2-atom rhenium nucleus on the surface of monolayer MoSe2, before reaction with the surface by HSE06+D3(BJ)//r2SCAN+rVV10 (remark: the same calculation in r2SCAN+rVV10 missed its lab check; rests on an intact structure that is metastable against reacting with the surface; the flat form isn't level) → energy of the heaped or upright form less the flat-lying form -0.66 eV
Al(C2H5)3 adsorbed on Al-terminated NiAl(100) by detailed balance with unit sticking on optB88-vdW//rev-vdW-DF2 (remark: the same calculation in rev-vdW-DF2 missed its lab check on binding energies; some starts fell apart, so it may be short-lived) → log10 of the desorption rate constant in s⁻¹ (200 °C) 2.7, log10 of the desorption rate constant in s⁻¹ (300 °C) 5.4, log10 of the desorption rate constant in s⁻¹ (400 °C) 7.3